Computed values

* clean tungsten (110) surface, reaction AlMe2* → AlMe* + Me* (further dissociation; following AlMe3 → AlMe2* + Me*; the grafted Al is bonded to four W of the surface), in-plane supercell area 1.13 nm²: rev-vdW-DF2//r²SCAN+rVV10 (remark: not checked against measurements) energy change of the reaction -0.37 eV, reaction energy for forming the product at the most favorable site found -0.77 eV
* methylated a-SiO2 (SiOCH model) with 2.8 Si-CH3 and 1.4 OH per nm², reaction PhPO3H2 → C6H6O3P* + H* (by O-H scission, opening one of the surface's Si-O bonds; PhPO3H2 = phenylphosphonic acid), in-plane cell area 1.45 nm²: rev-vdW-DF2//r²SCAN+rVV10 (remark: not checked against measurements; one patch of a glass that a learned potential made; the slab may have a lower form) E(adsorbed products) − E(separated reactants) -0.53 eV
* dissociation of cyclo[C(CH2CH3)(SiI)CHCHCHCH]* into cyclo[C(CH2CH3)(Si)CHCHCHCH]* and I* on the Ni-terminated (100) slab of δ-Ni2Si (b < a < c): RPBE//rev-vdW-DF2 (remark: not checked against measurements) reaction energy for separately adsorbed reactants and products -1.09 eV
* the reaction MoO(CH2CHCH2)* → MoO* + CH2CHCH2* on Mo(321): rev-vdW-DF2 (remark: this method puts whole depositions too far uphill) reaction energy for separately adsorbed reactants and products -0.36 eV
* elementary step TiBr4* → TiBr3* + Br* at the N/Ti-terminated (100) surface of TiN: rev-vdW-DF2 (remark: this method puts whole depositions too far uphill) reaction energy for separately adsorbed reactants and products 0.78 eV
* bare Cu(111), reaction Hf(NEtMe)4 → C12H31HfN4* + H* (by C-H scission; Hf(NEtMe)4 = tetrakis(ethylmethylamido)hafnium), 1.48 nm² cell: optB88-vdW//r²SCAN+rVV10 (remark: not checked against measurements) E(adsorbed products) − E(separated reactants) -1.23 eV
* H atom transfer from adsorbed C2H6 to the Al-terminated Al3Ti(110) surface, leaving C2H5*: r²SCAN+rVV10//rev-vdW-DF2 (remark: not checked against measurements) reaction energy for separately adsorbed reactants and products 0.57 eV
* amorphous HfO2 with 6.7 OH per nm², reaction O-H* + HfCp2Cl2 → O-Hf(C5H5)2Cl* + HCl (HfCp2Cl2 = dichlorobis(cyclopentadienyl)hafnium) at a full inhibitor layer of (dimethylamino)trimethylsilane (bound by SiMe3(NMe2) + H* → SiC3H9* + C2H7N; 2.5 per nm²), less one molecule per cell,, 1.19 nm² cell: r²SCAN+rVV10 (remark: not checked against measurements; one patch of a glass that a learned potential made) ΔE_rxn (separated reactants → separated products) 0.07 eV
* the reaction Ru(cyclo[CCHCHCHCH])(C2H5)(CO)2* → Ru(C2H5)(CO)2* + cyclo[CCHCHCHCH]* on Ru(0001): RPBE//rev-vdW-DF2 (remark: this method puts whole depositions too far uphill; a ligand is bound by another atom than usual) reaction energy for separately adsorbed reactants and products 0.23 eV
* OH-terminated a-MoO3 (4.1 OH/nm²) as a model for molybdenum native oxide, reaction MoO2Cl2 → MoO2Cl* + Cl*, in-plane cell area 1.46 nm²: ωB97M-V//r²SCAN+rVV10 (remark: not checked against measurements; one patch of a glass that a learned potential made; the product isn't quite the equation's) E(adsorbed products) − E(separated reactants) -0.38 eV
* amorphous Al2O3 with 7.2 OH per nm², reaction O-H* + WCl5 → O-WCl4* + HCl at a full inhibitor layer of acetylacetone (enol) (bound by Hacac + OH* → C5H7O2* + H2O; 3.6 per nm²), less one molecule per cell,, 1.11 nm² cell: rev-vdW-DF2//r²SCAN+rVV10 (remark: not checked against measurements; a product has no bond to the surface, and might desorb; a surface atom is drawn up, over an unknown barrier; one patch of a glass that a learned potential made; the slab has a lower form) E(adsorbed products) − E(separated reactants) -1.71 eV, ΔE_rxn (separated reactants → separated products) -1.33 eV
* elementary step CH2C* → CHC* + H* at the Co/Si-terminated (100) surface of CoSi: r²SCAN+rVV10//rev-vdW-DF2 (remark: not checked against measurements; the slab's lower magnetic state isn't used) reaction energy for separately adsorbed reactants and products 0.64 eV
* Rh(111) (clean surface), reaction H2 → H* + H*, in-plane cell area 0.99 nm²: rev-vdW-DF2//r²SCAN+rVV10 (remark: not checked against measurements; its electronic state is in doubt; r2SCAN+rVV10's magnetism here may be an artefact) E(adsorbed products) − E(separated reactants) -1.01 eV
* the reaction RuHCl3* + H* → RuCl3* + H2* on Al-terminated RuAl(100): rev-vdW-DF2 (remark: this method puts whole depositions too far uphill; a bond is so stretched that an adsorbate may be little more than its pieces) reaction energy for separately adsorbed reactants and products 1.13 eV
* Si(100)-(2×1):H with one H per dimer atom, reaction Si-H* + TiI4 → Si-I* + TiHI3, in-plane cell area 1.18 nm²: optB88-vdW//r²SCAN+rVV10 (remark: not checked against measurements) E(adsorbed products) − E(separated reactants) 0.12 eV, ΔE_rxn (separated reactants → separated products) 0.87 eV, energy required to desorb the gaseous product 0.75 eV
* stepped 4H-SiC(000-1) surface with bilayer steps, H-terminated except at the reaction site, reaction BH3(g) → BH2* + H* (dissociative adsorption) at two neighbouring atoms of a step's edge (bare Si and bare Si), in-plane supercell area 2.62 nm²: ωB97M-V//r²SCAN+rVV10 (remark: not checked against measurements; a structure isn't fully relaxed; its electronic state is in doubt) energy of the product relative to the separated reactants -2.87 eV